Calculated properties

DFT-r2SCAN predicts that near-interfacial V_O in an amorphous HfO2/SiO2 bilayer, both layers amorphous (1.2 Å into the amorphous HfO2 from interface 1, total charge +1, reaction: H in the O vacancy → the vacancy + H on a nearby anion) (remark: one path at one site in one model; the products have a lower arrangement; not checked against measurements) has an Ea,rev of 0.15 eV and an energy change of the reaction (products minus reactants) of 2.90 eV.

RPBE//r²SCAN+rVV10 predicts that the etch step *OH + *OH → *O + H2O(g) (H2O forming from OH and a neighbouring OH; once the site has reacted with 2 HBr) on pristine α-Al2O3(0001) (simulation box with 1.37 nm² in-plane area) (remark: not checked against measurements; the initial surface may have a lower form; the product is barely a minimum) has a ΔE‡_rev (adsorbed products → TS) of 0.04 eV.

r²SCAN+rVV10 predicts that the ligand transfer F* + BCl3 → Cl* + BFCl2, which hands Cl to a top Hf atom (originally bonded to 5 F and 3 O; already with 2 Cl in place of as many F; already 2.8 Å from its original site) on fluorinated monoclinic HfO2(-111) surface at a F coverage of 18.3 nm⁻² (periodic surface cell, 1.31 nm² in area) (remark: this method missed its lab check on barriers; a higher saddle may lie on the way; other bonds change too; the saddle covers only part of the step; the starting surface has a lower form; the surface is metastable, as it has a lower form) has a barrier for the reverse step, starting from the adsorbed products of 0.81 eV.

HISS gives a silicon dangling bond back-bonded to one oxygen and two germanium atoms near the interface of HfO2/SiO2 on Si0.75Ge0.25(001) biaxially strained to match silicon (0.4 Å into the Si0.75Ge0.25 from interface 4, the lower (001) face of Si0.75Ge0.25 against SiO2, total charge 0, reaction: among the atoms of Si-Cl + H2O, a step that breaks Si-Cl and forms Si-O, Hf-Cl and Cl-H) (remark: one path at one site in one model; a more direct path may be much lower; not checked against measurements) an Ea,rev of 1.56 eV.

HSE06-D3(BJ)//r²SCAN+rVV10 gives the etch step (*O)Si(CH3)3 + FNO(g) → (*O)SiF(CH3)2 + CH3(NO)(g) (FNO replacing CH3) on (101) surface of α-cristobalite SiO2 bearing 2.4 trimethylsiloxy and 2.4 OH groups per nm² (periodic surface cell, 1.63 nm² in area) (remark: r2SCAN+rVV10 missed its lab check on barriers; a lower path may exist; a structure isn't fully relaxed) a barrier for the reverse step, starting from the adsorbed products of 3.76 eV.

HISS gives an O vacancy near the interface of La-doped HfO2/SiO2 on Si(001) (4.8 Å into the amorphous HfO2 from interface 2, the first interface of SiO2 with HfO2, total charge +1, reaction: H in the O vacancy → the vacancy + H on a nearby anion) (remark: one path at one site in one model; the products have a lower arrangement; not checked against measurements) an Ea,rev of 0.77 eV and an energy change of the reaction (products minus reactants) of 2.27 eV.

r²SCAN+rVV10 gives the etch step (*Si)SiF3 + HF(g) + HF(g) → *SiH + HF(g) + SiF4(g) (HF breaking the last Si-Si back bond, with a second HF as the proton's relay; once the site has reacted with 2 HF) on (110)-oriented silicon in which every top surface atom carries one H atom (simulation box with 1.25 nm² in-plane area) (remark: this method missed its lab check on barriers; may include the relief of strain in an etched pit) an activation barrier in the backward direction from an intermediate of 4.29 eV.

DFT-HSE06 predicts that an As dangling bond (back-bonded to two Ga) near the Al₂O₃/As-terminated GaAs(001) interface (0.7 Å into the GaAs from interface 1, the upper As-terminated (001) face of GaAs against Al2O3, total charge +1, reaction: As-H + H in a bond of the channel → bare As + H2) (remark: one path at one site in one model; the bonds that change differ from those named; an end point may not be fully relaxed; more than one step, with one saddle converged; not checked against measurements) has an Ea,rev of 1.49 eV.

DFT-r2SCAN predicts that near-interfacial V_O in an amorphous Al2O3/InGa3Zn2O8 bilayer, both layers amorphous (0.8 Å into the amorphous InGa3Zn2O8 from interface 2, total charge +2, reaction: H in the O vacancy + H on a nearby anion → the vacancy + H2) (remark: one path at one site in one model; not checked against measurements) has an Ea,rev of 1.12 eV.

rev-vdW-DF2//r²SCAN+rVV10 gives the etch step (*Si)SiCl3 + H(g) → *Si• + SiHCl3(g) (H• breaking the last Si-Si back bond; once the site has reacted with 2 Cl2) on (100)-(2×1) Si0.5Ge0.5 with one Cl on each dimer atom (periodic surface cell, 1.22 nm² in area) (remark: r2SCAN+rVV10 missed its lab check on barriers; includes the strain of a crowded layer; one random arrangement of the alloy; other bonds change too; semilocal DFT tends to lower or remove radicals' barriers; the saddle covers only part of the step) a barrier for the reverse step, starting from the adsorbed products of 3.95 eV.

DFT-HSE06 gives an N vacancy near the interface of Al2O3 on Al0.25Ga0.75N(0001) (1.5 Å into the Al0.25Ga0.75N from interface 1, the Ga face, (0001), of Al0.25Ga0.75N against Al2O3, total charge +1, reaction: the N vacancy + H2 → 2 H on its cations) (remark: one path at one site in one model; the H2 is bound to the site; not checked against measurements) an Ea,rev of 1.76 eV.

rev-vdW-DF2//r²SCAN+rVV10 predicts that the etch step *TiCl2 + *O + HF(g) + H2O(g) → *TiCl2-F + *O-H + H2O(g) (HF splitting its H-F bond over TiCl2 and O, with H2O as the proton's relay) on rutile TiO2(110) slab chlorinated to 2.6 terminal Cl and 2.6 bridging Cl per square nanometer (initial-state bond distances from one Ti at the site: 1.83, 1.84, 1.96 and 2.01 Å to O, 2.47 and 2.50 Å to Cl, surface cell of 1.15 nm²) (remark: not checked against measurements; a barrierless path may exist; a higher saddle may lie on the way; includes the strain of a crowded layer; other bonds change too; sensitive to the slab's thickness; the barrier may be largely the molecule's release from another site; the product isn't quite the equation's; the saddle covers only a later part of the step; the saddle covers only part of the step) has a barrier for the reverse step, starting from the adsorbed products of 0.19 eV.

HSE06-D3(BJ)//r²SCAN+rVV10 gives the etch step *Al + *NH2 + HI(g) → *Al-I + NH3(g) (HI turning NH2 into NH3) on slab of AlN(0001) with NH3 on one quarter of the topmost Al atoms and NH2 on all the others (simulation box with 1.00 nm² in-plane area) (remark: not checked against measurements; a higher saddle may lie on the way; the polar slab has an unscreened field; the saddle covers only a later part of the step; the saddle covers only part of the step; the saddle may be that of another motion) a ΔE‡_rev (adsorbed products → TS) of 0.37 eV.

DFT-r2SCAN gives near-interfacial V_O in an amorphous HfO2/In2O3 bilayer, both layers amorphous (2.4 Å into the amorphous In2O3 from interface 1, total charge +2, reaction: H in the O vacancy + H on a nearby anion → the vacancy + H2) (remark: one path at one site in one model; may include a change elsewhere in the stack; not checked against measurements) an Ea,rev of 0.19 eV.

RPBE//r²SCAN+rVV10 predicts that the etch step *GaF2 + HF(g) → *GaF2-F + H (on 1 O) (HF splitting its H-F bond; once the site has reacted with 2 HF) on a-InGaZnO4 surface, no adsorbates (periodic surface cell, 1.16 nm² in area) (remark: not checked against measurements; a lower path may exist; a surface atom is also pulled from its site; one patch of a glass that a learned potential made; other bonds change too; the product isn't quite the equation's) has a reverse reaction barrier of 0.93 eV.

RPBE predicts that a near-interface C dangling bond backed by three Si, SiO2 on the polar faces of 4H-SiC, model 4 (0.8 Å into the 4H-SiC from interface 2, the C face, (000-1), of 4H-SiC against SiO2, total charge 0, reaction: C• + H2 → C-H + H) (remark: one path at one site in one model; the products have a lower arrangement; the same calculation in HSE06 missed its lab check) has an Ea,rev of 0.41 eV.

RPBE gives a regular Si-O bond near the interface of SiO2 on Si(001) (0.7 Å into the amorphous SiO2 from interface 1, total charge 0, reaction: among the atoms of Si-O + H2O, a step that breaks O-H and forms Si-O and O-H) (remark: one path at one site in one model; a more direct path may be much lower; not checked against measurements) an Ea,rev of 0.43 eV.

DFT-r2SCAN predicts that a three-Ga-backed N dangling-bond trap near the Al2O3-on-GaN(0001) interface (1.1 Å into the GaN from interface 2, the N face, (000-1), of GaN against Al2O3, total charge +1, reaction: among the atoms of N-H + H on an anion, a step that breaks N-H and O-H and forms N-H, Al-O and O-H) (remark: one path at one site in one model; a more direct path may be much lower; not checked against measurements) has an Ea,rev of 1.77 eV.

r²SCAN+rVV10 predicts that Si dangling-bond defect of the N_2O≡Si type near the interface of Si2N2O on Si(001) (3.4 Å into the amorphous Si2N2O from interface 2, total charge 0, reaction: Si-F + H2O → Si-OH + HF) (remark: one path at one site in one model; the end differs between HSE06 and r2SCAN; not checked against measurements) has an Ea,rev of 0.06 eV and an energy change of the reaction (products minus reactants) of 1.41 eV.

DFT-r2SCAN predicts that V_N near the Si3N4/GaN interface on the polar faces of GaN (0.8 Å into the GaN from interface 2, the N face, (000-1), of GaN against Si3N4, total charge +1, reaction: the N vacancy + H2 → 2 H on its cations) (remark: one path at one site in one model; the H2 is bound to the site; not checked against measurements) has an Ea,rev of 1.34 eV.

HSE06-D3(BJ)//r²SCAN+rVV10 predicts that the reaction P (second layer) + Si (top layer) → P (top layer) + Si (second layer) (direct exchange between the top two layers; the two bonded atoms swap places directly, with no adatom or vacancy to help) on bare silicon (001) wafer surface, 2×1 reconstructed (slab model with a 2.36 nm² lateral cell) (remark: not checked against measurements; a bare dimer is flat rather than buckled in some state; a structure isn't fully relaxed; its electronic state is in doubt) has an Ea,rev of 2.17 eV.

HISS gives Ge_2Si≡Ge• near SiO2 on relaxed Si0.25Ge0.75(001) (0.5 Å into the Si0.25Ge0.75 from interface 2, total charge 0, reaction: Ge• + H2 → Ge-H + H) (remark: one path at one site in one model; the released atom ends up bonded, not free; the same calculation in HSE06 missed its lab check) an Ea,rev of 1.25 eV.

LC-ωPBE gives a Si dangling bond with back-bonds to two Si and one O near the interface between SiO2 and Si0.75Ge0.25(001) pseudomorphic to Si (0.7 Å into the Si0.75Ge0.25 from interface 2, total charge 0, reaction: Si• + H2O → Si-OH + H) (remark: one path at one site in one model; the released atom ends up bonded, not free; an end point may not be fully relaxed; more than one step, with one saddle converged; not checked against measurements) an Ea,rev of 1.23 eV.

HSE06-D3(BJ)//r²SCAN+rVV10 with a ωB97M-V cluster correction gives the etch step (*Ge)GeF3 + H2O(g) → *GeH + GeF3(OH)(g) (H2O breaking the last Ge-Ge back bond; once the site has reacted with 2 HF) on Ge(100)(2×1) with two H atoms per dimer (one on each Ge) (simulation box with 1.28 nm² in-plane area) (remark: r2SCAN+rVV10 missed its lab check on barriers; may include the relief of strain in an etched pit) a ΔE‡_rev (adsorbed products → TS) of 2.06 eV.

DFT-HSE06 predicts that near-interfacial V_O in an amorphous HfO2/InGaZnO4 bilayer, both layers amorphous (2.0 Å into the amorphous InGaZnO4 from interface 2, total charge +1, reaction: H in the O vacancy → the vacancy + H on a nearby anion) (remark: one path at one site in one model; not checked against measurements) has an Ea,rev of 1.63 eV.

DFT-HSE06 predicts that near-interfacial V_O in an amorphous Al2O3/InGaZnO4 bilayer, both layers amorphous (1.4 Å into the amorphous Al2O3 from interface 2, total charge +1, reaction: H in the O vacancy → the vacancy + H on a nearby anion) (remark: one path at one site in one model; may include a change elsewhere in the stack; more than one step, with one saddle converged; the products have a lower arrangement; not checked against measurements) has an Ea,rev of 1.01 eV.

rev-vdW-DF2//r²SCAN+rVV10 predicts that the reaction Ta(NMe2)5 → Ta(NMe2)4* + NMe2* (dissociative adsorption) on Ru(0001) clean surface (slab model with a 1.01 nm² lateral cell) (remark: r2SCAN+rVV10 missed its lab check on barriers; crowded by its periodic images; other bonds change too) has an Ea,rev of 0.57 eV.

RPBE predicts that three-coordinated Ge defect (2 × Ge, 1 × O neighbors) near the interface of Ge(001) with GeO2 (0.9 Å into the Ge from interface 1, total charge 0, reaction: Ge-H + H2O → Ge-OH + H2) (remark: one path at one site in one model; an end point may not be fully relaxed; more than one step, with one saddle converged; the products have a lower arrangement; not checked against measurements) has an Ea,rev of 0.44 eV.

DFT-r2SCAN gives host O atom near the interface of a-SiO2 on a-InGaZnO4 (model 2) (1.7 Å into the amorphous SiO2 from interface 1, total charge +1, reaction: O-H → H on another O, sought towards the channel's middle) (remark: one path at one site in one model; not checked against measurements) an Ea,rev of 1.12 eV.

DFT-HSE06 gives a Ga dangling bond (backed by three N) near the interface of SiO2 on the polar faces of GaN (0.7 Å into the GaN from interface 1, the Ga face, (0001), of GaN against SiO2, total charge +1, reaction: Ga-H + H on an anion → bare Ga + H2) (remark: one path at one site in one model; an end point may not be fully relaxed; the end is hardly a minimum; not checked against measurements) an Ea,rev of 0.00 eV and an energy change of the reaction (products minus reactants) of 0.54 eV.

RPBE//r²SCAN+rVV10 gives the reaction Si2H6(g) → Si2H5* + H* (dissociative adsorption; Si2H5 goes to the Ga atom and H to the Si atom) at the two atoms of one dimer (bare Si and bare Ga) on clean Si(001)-2×1 (2.36 nm² cell) (remark: r2SCAN+rVV10 missed its lab check on barriers; one fragment hasn't reached its own site; other bonds change too) an Ea,rev of 0.52 eV.

HSE06-D3(BJ)//r²SCAN+rVV10 gives the etch step (*C)3Si(OH) + HBr(g) → (*C)3SiBr + H2O(g) (HBr replacing OH) on 4H-SiC(0001) slab with one OH adsorbed on each top-layer Si atom (simulation box with 0.98 nm² in-plane area) (remark: r2SCAN+rVV10 missed its lab check on barriers; a higher saddle may lie on the way; on the hexagonally stacked one of this polytype's two terraces; the saddle covers only a later part of the step; the saddle covers only part of the step; the saddle may be that of another motion) a ΔE‡_rev (adsorbed products → TS) of 2.33 eV.